{"formula": "amorphous In-Zn mixed oxide with a molar In-to-Zn ratio of 1:5", "case": "Zn atom (bonded to 3 O and 1 H; to 4 O without the defect; 1.79 Å from the defect) at an O vacancy holding one H (charge +1; as H on metal; the missing O was bonded to 4 Zn; nearest metals Zn at 1.9 Å, Zn at 1.9 Å, Zn at 2.1 Å, Zn at 2.6 Å and Zn at 3.2 Å)", "xc": "r²SCAN", "remark": "not checked against measurements; a learned potential made the glass; without the cell's charged background, about 0.2 eV higher per unit of positive charge; with the core hole its sign may differ", "initial-state Zn 1s binding-energy shift (relative to its element's mean in the defect-free film) [eV]": 0.87, "initial-state Zn 1s binding-energy shift (relative to the same atom without the defect) [eV]": 0.77}
{"formula": "amorphous SiO₂ (4.1 OH/nm²)", "case": "etch step (*O)2Si(OH)2 + HF(g) → (*O)2SiF(OH) + H2O(g) (HF replacing OH), four-coordinate silicon site, initial bond distances to oxygen 1.60, 1.63, 1.64 and 1.64 Å, 1.45 nm² cell", "xc": "transition-state theory on r²SCAN+rVV10", "remark": "this method missed its lab check on barriers; one patch of a glass that a learned potential made; one site of one small amorphous model; the surface is metastable, as it has a lower form", "log10 of the rate constant of crossing the barrier in s⁻¹ (from the adsorbed state, 25 °C)": -3.8, "log10 of the rate constant of crossing the barrier in s⁻¹ (from the adsorbed state, 250 °C)": 3.0, "log10 of the rate constant of crossing the barrier in s⁻¹ (from the adsorbed state, 600 °C)": 6.6}
{"formula": "amorphous In-Ga oxide (In:Ga = 1:2)", "case": "O atom (bonded to 3 Ga; 2.63 Å from the defect) at an O vacancy holding one H (charge -1; as H on metal; the missing O was bonded to 2 In and 1 Ga; nearest metals In at 1.9 Å, In at 1.9 Å, Ga at 1.9 Å, In at 3.3 Å and Ga at 3.5 Å)", "xc": "r²SCAN", "remark": "not checked against measurements; a learned potential made the glass; metals trap two of the electrons, and in HSE06 such forms are almost never as stable as charge +1; without the cell's charged background, about 0.2 eV higher per unit of positive charge; with the core hole its sign may differ", "initial-state O 1s binding-energy shift (relative to its element's mean in the defect-free film) [eV]": 0.26, "initial-state O 1s binding-energy shift (relative to the same atom without the defect) [eV]": 0.01}
{"formula": "hexagonal vanadium aluminum carbide (V₂AlC)", "sg": "P6₃/mmc, No. 194", "case": "C-site Cd (Cd_C)", "xc": "PBEsol on r²SCAN geometries", "remark": "not checked against measurements", "solution energy (against bulk Cd and diamond) [eV]": 8.79}